Calculated properties

C8H9NO9Zn (space group P-1) was studied in r2SCAN+rVV10, where its second-order elastic constant C44 equals 20.9 GPa, its second-order elastic constant C55 equals 6.8 GPa, its second-order elastic constant C66 equals 13.2 GPa, its second-order elastic constant C14 equals -3.5 GPa, its second-order elastic constant C15 equals 1.8 GPa and its second-order elastic constant C16 equals 2.0 GPa. Within r2SCAN meta-GGA, tetragonal SrRh2Ge2 (space group I4/mmm) is found to have a second-order elastic constant C11 of 194 GPa, a second-order elastic constant C12 of 77.7 GPa, a second-order elastic constant C13 of 56.1 GPa, a second-order elastic constant C33 of 99.9 GPa, a second-order elastic constant C44 of 62.4 GPa and a second-order elastic constant C66 of 87.9 GPa. Within r2SCAN+rVV10, C20H20Cl2CoN4O10 (space group P-1) is found to have a second-order elastic constant C11 of 25.3 GPa, a second-order elastic constant C12 of 11.5 GPa, a second-order elastic constant C13 of 16.6 GPa, a second-order elastic constant C22 of 29.1 GPa, a second-order elastic constant C23 of 30.1 GPa and a second-order elastic constant C33 of 62.8 GPa. Within r2SCAN+U, YMnO3 (space group P21/m) is found to have a second-order elastic constant C11 of 209 GPa, a second-order elastic constant C12 of 100 GPa, a second-order elastic constant C13 of 94.5 GPa, a second-order elastic constant C22 of 331 GPa, a second-order elastic constant C23 of 82.0 GPa and a second-order elastic constant C33 of 184 GPa. orthorhombic Ba2SrBi2 (space group Cmc2_1) was studied in r2SCAN+rVV10, where its second-order elastic constant C44 equals 10.9 GPa, its second-order elastic constant C55 equals 17.7 GPa and its second-order elastic constant C66 equals 19.2 GPa. monoclinic Ca2Nb3O8 (space group C2/m) was studied in r2SCAN meta-GGA, where its second-order elastic constant C44 equals 21.7 GPa, its second-order elastic constant C55 equals 68.6 GPa, its second-order elastic constant C66 equals 29.9 GPa, its second-order elastic constant C15 equals -0.3 GPa, its second-order elastic constant C25 equals -5.5 GPa and its second-order elastic constant C35 equals -11.9 GPa. Within r2SCAN meta-GGA, CaAgIn5 (space group P4/mmm) is found to have a second-order elastic constant C11 of 79.8 GPa, a second-order elastic constant C12 of 24.8 GPa, a second-order elastic constant C13 of 39.4 GPa, a second-order elastic constant C33 of 68.4 GPa, a second-order elastic constant C44 of 12.7 GPa and a second-order elastic constant C66 of 16.1 GPa. Within r2SCAN meta-GGA, Ag7AsS6 (space group P213) is found to have a second-order elastic constant C11 of 64.4 GPa, a second-order elastic constant C12 of 40.7 GPa and a second-order elastic constant C44 of 15.9 GPa. La5Sn3Br (space group P63/mcm) was studied in r2SCAN meta-GGA, where its second-order elastic constant C11 equals 111 GPa, its second-order elastic constant C12 equals 38.5 GPa, its second-order elastic constant C13 equals 32.8 GPa, its second-order elastic constant C33 equals 71.3 GPa and its second-order elastic constant C44 equals 32.2 GPa. Within r2SCAN+rVV10, C7H11N3O5 (space group P21) is found to have a second-order elastic constant C44 of 5.9 GPa, a second-order elastic constant C55 of 4.1 GPa, a second-order elastic constant C66 of 10.5 GPa, a second-order elastic constant C15 of 2.3 GPa, a second-order elastic constant C25 of -0.1 GPa and a second-order elastic constant C35 of 7.0 GPa. pyrite-type CoTe2 was studied in r2SCAN meta-GGA, where its second-order elastic constant C11 equals 140 GPa, its second-order elastic constant C12 equals 37.0 GPa and its second-order elastic constant C44 equals 48.7 GPa. orthorhombic BaSr2PdO5 (space group Immm) was studied in r2SCAN meta-GGA, where its second-order elastic constant C11 equals 261 GPa, its second-order elastic constant C12 equals 41.3 GPa, its second-order elastic constant C13 equals 54.1 GPa, its second-order elastic constant C22 equals 196 GPa, its second-order elastic constant C23 equals 69.2 GPa and its second-order elastic constant C33 equals 221 GPa. Within r2SCAN meta-GGA, CaSc2Pd4Ge4 (space group Immm) is found to have a second-order elastic constant C11 of 184 GPa, a second-order elastic constant C12 of 78.5 GPa, a second-order elastic constant C13 of 85.9 GPa, a second-order elastic constant C22 of 231 GPa, a second-order elastic constant C23 of 64.8 GPa and a second-order elastic constant C33 of 224 GPa. Within r2SCAN meta-GGA, Au7Zn3 (space group C2/m) is found to have a second-order elastic constant C46 of 3.5 GPa. Within r2SCAN meta-GGA, tetragonal CaMoNiP2 (space group I-4m2) is found to have a second-order elastic constant C11 of 195 GPa, a second-order elastic constant C12 of 78.9 GPa, a second-order elastic constant C13 of 53.0 GPa, a second-order elastic constant C33 of 69.7 GPa, a second-order elastic constant C44 of 18.6 GPa and a second-order elastic constant C66 of 88.5 GPa. La2MnTiS6 (space group P21/c) was studied in r2SCAN meta-GGA, where its second-order elastic constant C46 equals 2.4 GPa.